DFT results

Compound, System, Functional, Remark, C11 component of the monolayer's 2D stiffness tensor [N/m], C12 component of the monolayer's 2D stiffness tensor [N/m]
antiparallel bilayer of Bi2SeTe2 sliding from AbCaB CbAcB to AbCaB AcBaC stacking, "anion positions in capital letters, lowest atomic plane first", DFT (LDA), not checked against measurements, 63.7, 16.3